Calculated properties

ordered W0.5Mo0.5PAs (Cm, no. 8) (ε_biax = +1.5% in the (010) plane) was studied in PET-OMat-S (machine-learned potential), where its elastic strain energy equals 6.102 meV/atom and its direction-averaged in-plane stress σip (positive for tension) equals 4.084 GPa.
Within PET-OMat-S (machine-learned potential), GaAu2Mg (P63/mmc, no. 194) (ε_biax = +1.5% in the (11-20) plane) is found to have an elastic strain energy of 3.264 meV/atom and a direction-averaged in-plane stress σip (positive for tension) of 1.774 GPa.
cubic tungstic oxide (shear strain of +4.5% between the [110] and [001] directions) was studied in LDA, where its elastic strain energy equals 5.914 meV/atom and its shear stress equals 3.098 GPa.
Within PET-OMat-S (machine-learned potential), BaSrRh2O6 (P3m1) (+3.6% biaxial strain in the (0001) plane, other dimensions held) is found to have an elastic strain energy of 14.61 meV/atom and a direction-averaged in-plane stress σip (positive for tension) of 3.941 GPa.
B3 magnesium telluride (ε_biax = +0.5% in the (110) plane) was studied in WC, where its elastic strain energy equals 0.293 meV/atom and its direction-averaged in-plane stress σip (positive for tension) equals 0.265 GPa.
ilmenite-type zinc metasilicate (ε_biax = +2% in the (10-10) plane) was studied in rigid-ion Morse (force field), where its elastic strain energy equals 7.024 meV/atom and its direction-averaged in-plane stress σip (positive for tension) equals 6.153 GPa.
Within PET-OMAD-S (machine-learned potential), Ti (R-3m) (+1.6% uniaxial strain along [1-100]) is found to have an elastic strain energy of 0.633 meV/atom and an axial stress under uniaxial loading (tensile positive) of 0.587 GPa.
Within PBEsol, PbCs2Te2 (Ibam, no. 72) ((001) in-plane biaxial strain of +2.4%, no out-of-plane cell relaxation) is found to have an elastic strain energy of 5.178 meV/atom and a direction-averaged in-plane stress σip (positive for tension) of 0.671 GPa.
Within r2SCAN, lithium azide (R-3m, no. 166) (shear strain of +2.25% between the [0001] and [1-100] directions) is found to have an elastic strain energy of -0.320 meV/atom and a shear stress of -0.416 GPa.
NbNaCs2OF5 (I4mm, no. 107) (uniaxially strained by -0.5% along [110]) was studied in SevenNet-0 (machine-learned potential), where its elastic strain energy equals 0.051 meV/atom and its axial stress under uniaxial loading (tensile positive) equals -0.178 GPa.
Within MACE-MPA-0 (machine-learned potential), CoIr4Ru3 (Amm2, no. 38) (uniaxially strained by -1.5% along [100]) is found to have an elastic strain energy of 4.169 meV/atom and an axial stress under uniaxial loading (tensile positive) of -6.386 GPa.
Within PET-MAD-S 1.6 (machine-learned potential), B2 RuHf (Pm-3m, no. 221) (+3% [111] uniaxial strain, lateral dimensions fixed) is found to have an elastic strain energy of 10.18 meV/atom and an axial stress under uniaxial loading (tensile positive) of 6.247 GPa.
CrMoRu6 (P-6m2) (+2% uniaxial strain along [11-20]) was studied in MACE-MPA-0 (machine-learned potential), where its elastic strain energy equals 7.093 meV/atom and its axial stress under uniaxial loading (tensile positive) equals 7.909 GPa.
RuZr2Ge2 (P4/mbm, no. 127) (uniaxially strained by +1% along [110]) was studied in MACE-MPA-0 (machine-learned potential) (remark: doubtful: it relaxed to a cell whose proportions differ from the given one's by over 8%), where its elastic strain energy equals 0.993 meV/atom and its axial stress under uniaxial loading (tensile positive) equals 1.807 GPa.
Within PBEsol, barium hexafluorostannate (Fm-3m, no. 225) (ε_biax = -0.8% in the (111) plane) is found to have an elastic strain energy of 0.292 meV/atom and a direction-averaged in-plane stress σip (positive for tension) of -0.176 GPa.
Within r2SCAN, Ga3Zn (P4/mmm, no. 123) (+1.5% [110] uniaxial strain, lateral dimensions fixed) (remark: doubtful) is found to have an elastic strain energy of 1.214 meV/atom.
Sn4Se5 (I4/m, no. 87) (shear strain of +1.5% between the [100] and [001] directions) was studied in MACE-MPA-0 (machine-learned potential), where its elastic strain energy equals 0.214 meV/atom and its shear stress equals 0.164 GPa.
Within r2SCAN, ordered Pb2Cu2Te0.5S0.5Se2 (P-1, no. 2) (ε_biax = -1.2% in the (100) plane) is found to have an elastic strain energy of 1.040 meV/atom and a direction-averaged in-plane stress σip (positive for tension) of -0.543 GPa.
Within Stillinger-Weber (force field), ordered Zn0.2Cd0.8S0.8Se0.2 (P1, no. 1) (uniaxially strained by -1% along [010]) is found to have an elastic strain energy of 0.739 meV/atom and an axial stress under uniaxial loading (tensile positive) of -0.990 GPa.
C9H5N (P-1, no. 2) (ε_biax = -1.5% in the (001) plane) was studied in PET-OMAD-S+D3(BJ) (machine-learned potential), where its elastic strain energy equals 0.347 meV/atom and its direction-averaged in-plane stress σip (positive for tension) equals -0.314 GPa.
Within SG4, epsilon-Ti2N (P42/mnm) (-2.4% biaxial strain in the (100) plane) is found to have an elastic strain energy of 14.90 meV/atom and a direction-averaged in-plane stress σip (positive for tension) of -8.215 GPa.
Within MACE-MPA-0+D3(BJ) (machine-learned potential), Au2ZnSiSe4 (Pmn21) (-2% uniaxial strain along [001]) is found to have an elastic strain energy of 1.530 meV/atom and an axial stress under uniaxial loading (tensile positive) of -1.077 GPa.
Within rev-vdW-DF2, ScGeSbSe4 (R3m) (+0.8% biaxial strain in the (0001) plane) is found to have an elastic strain energy of 0.794 meV/atom and a direction-averaged in-plane stress σip (positive for tension) of 0.717 GPa.
PbAgSeF (P4/nmm, no. 129) (ε_biax = +1% in the (001) plane) was studied in PET-OMAD-S (machine-learned potential), where its elastic strain energy equals 1.007 meV/atom and its direction-averaged in-plane stress σip (positive for tension) equals 0.822 GPa.